Y6CoI10 (space group #2) by PBEsol (remark: doubtful: the moment doesn't fit the electron count, so bands are partly filled on this k-mesh) => maximum local spin moment 0.053 μ_B
SrNb2V2O11 (space group #8), hafnium-for-vanadium substitution (site 1 of 2), substituted fraction x = 1/4 by BLYP+U => total spin magnetic moment of the cell 1.001 μ_B, maximum local spin moment 0.604 μ_B